Calculations on the reaction Ir(EtCp)(chd)* → Ir(cyclo[C(CHCH3)CHCHCHCH])(chd)* + H* on Ir(211) precovered with 5.5 H per nm² (1.82 nm² cell, chd: 1,3-cyclohexadiene) with harmonic transition-state theory on rev-vdW-DF2 (remark: this method missed its lab check on clean surfaces' barriers; an adsorbate's ring lies on the surface, and has nearly left its metal; may be too fast, as any rise to the separated fragments isn't counted) yield a log10 of the forward rate constant in s⁻¹ at 200 °C of 5.9, a log10 of the forward rate constant in s⁻¹ at 300 °C of 7.0 and a log10 of the forward rate constant in s⁻¹ at 400 °C of 7.9.